{"compound": "NbN", "space_group": "Fm-3m", "system": "biaxial tension, ε_xx = ε_yy, σ_zz = 0, z ⊥ (110)", "method": "r2SCAN", "remark": "in r2SCAN the structure is unstable, or nearly so, even before it's strained", "energy relative to the unstrained crystal at 32% in-plane biaxial strain [meV atom⁻¹]": 1824.7}
{"compound": "a single Hf adatom at an A step (with a square microfacet) of Rh(111)", "method": "transition-state theory on r2SCAN+rVV10 with PBEsol's prefactor", "remark": "this method missed its lab check on barriers; the slab's magnetism may be an artefact; the prefactor is assumed, and may be tenfold off", "k_ex,down per path (T = 25 °C) [s⁻¹]": 3.4e+06, "k_ex,down per path (T = 100 °C) [s⁻¹]": 4.8e+07, "k_ex,down per path (T = 250 °C) [s⁻¹]": 9.9e+08, "k_ex,down per path (T = 400 °C) [s⁻¹]": 5.3e+09}
{"compound": "bare Pd(111)", "system": "O atom (in C5O5W; bonded to C; O-C 1.14 Å) of reacted W(CO)6 (split into C5O5W (on Pd) and CO (on Pd)), coverage 0.95 per nm²", "method": "PBEsol ΔSCF on r2SCAN+rVV10 geometries", "remark": "its lab check passed, but had no case like this; other products may be lower; a charge-transfer final state, so the main line may lie higher", "O 1s binding energy (referenced to the Fermi level, calibrated to one measured line) [eV]": 532.44}
{"compound": "2H-MoS2", "space_group": "P63/mmc", "system": "vacancy of S next to interstitial H, 2H polytype, at the measured lattice, charge +1, C3v symmetry", "method": "PBEsol", "average distance between the defect H atom and 3 neighboring Mo atoms [Å]": 2.045}
{"compound": "(10-10)-oriented AlN whose outermost Al atoms each carry one OH and whose outermost N atoms each carry one H", "system": "F atom (bonded to W; one of 5 alike) of intact adsorbed WF6, coverage 1.08 × 10¹⁴ cm⁻²", "method": "HSE06 ΔSCF on r2SCAN+rVV10 geometries", "remark": "not checked against measurements; the surface is metastable, as it has a lower form; partly dissociated, with a bond stretched by over 18%; at best metastable, as a reacted form is lower; a bond of the surface opens", "E_B(F 1s) − E_B(F 1s, F bonded to W in WF6 gas) [eV]": -3.02}
{"compound": "adsorbate-free Al(111) surface", "system": "ordered monolayer of the sulfonic acid C12H26O3S (R-SO3H → RSO3* + ½ H2, R = dodecyl), 1-molecule cell, 3.63 molecules/nm²", "method": "BEEF-vdW on rev-vdW-DF2 geometries", "remark": "this kind of calculation missed its lab check; such changes were mostly too negative; a thicker slab binds a little more weakly", "WF shift vs. uncoated substrate [eV]": -1.01}
{"compound": "Nb4N3", "space_group": "I4/mmm", "system": "vacancy-mediated migration of Pd, substitutional on the Nb site, paired with a Nb vacancy, chemical potentials limited by the elemental phases or spontaneous vacancy formation, competing compounds neglected", "method": "RPBE on r2SCAN geometries", "remark": "the same calculation in r2SCAN missed its lab check; diffusion in real samples may be far faster", "activation energy for diffusion including vacancy formation in the niobium-rich limit [eV]": 4.33, "activation energy for diffusion including vacancy formation in the nitrogen-rich limit [eV]": 2.96}
{"compound": "2×1-reconstructed Si(001) with all other surface sites terminated by H", "system": "reaction C3H7* → H* + C3H6(g) (β-hydride elimination; the group's β H atom goes to the Si atom that bore the alkyl) at the two atoms of one dimer (Si-C3H7 and Si-H), computational cell spanning 2.36 nm^2", "method": "r2SCAN+rVV10", "remark": "not checked against measurements", "reaction barrier [eV]": 3.21, "reverse barrier from the adsorbed products [eV]": 1.81}
{"compound": "amorphous In-Ga oxide (In:Ga = 1:2)", "system": "O atom (bonded to 3 Ga at 1.80 to 1.98 Å), defect-free, quenched sample 4", "method": "r2SCAN with semicore states", "remark": "such values missed their lab check; a learned potential made the glass", "¹⁷O quadrupolar coupling constant C_Q [MHz]": 4.64}
{"compound": "MoP", "space_group": "P-6m2", "system": "F(i) diffusion, HF/H2 atmosphere with 1 bar of each gas, along the fastest direction [001], extrapolated from the dilute regime assuming no compound forms", "method": "RPBE + harmonic transition-state theory on rescaled r2SCAN geometries and vibrations", "remark": "not checked against measurements", "common logarithm of the permeability coefficient in atoms per metre per second at 100 °C": -65.7, "common logarithm of the permeability coefficient in atoms per metre per second at 400 °C": -28.3, "common logarithm of the permeability coefficient in atoms per metre per second at 800 °C": -10.9}
{"compound": "amorphous HfO2 with 6.7 F/nm²", "system": "ligand transfer F* + GeCl4 → Cl* + GeFCl3, which hands Cl to a top Hf atom (originally bonded to 5 F and 1 O), in-plane supercell area: 1.19 nm2", "method": "r2SCAN+rVV10", "remark": "one patch of a glass that a learned potential made; the surface is metastable, as it has a lower form", "Bader atomic charge of the reacting hafnium atom in the transition-state structure [e]": 2.78, "Bader atomic charge of the reacting fluorine atom in the transition-state structure [e]": -0.75, "Bader atomic charge of the reacting germanium atom in the transition-state structure [e]": 2.08, "Bader atomic charge of the reacting chlorine atom in the transition-state structure [e]": -0.58}
{"compound": "amorphous In-Ga-Zn oxide (In:Ga:Zn = 1:1:4)", "system": "O atom (neighbours Zn at 2.00 Å (which has 4 O), Zn at 2.02 Å (4 O), In at 2.21 Å (5 O), In at 2.34 Å (6 O)), defect-free, quenched sample 5, 1 eV broadening, energy scale calibrated to ZnO's measured peak", "method": "r2SCAN with a full core hole", "remark": "not checked against measurements; a learned potential made the glass", "X-ray absorption cross-section σ at O K-edge peak 1 of 2 [Mb]": 1.18, "O K-edge XAS peak cross-section (peak 2 of 2) [Mb]": 0.78}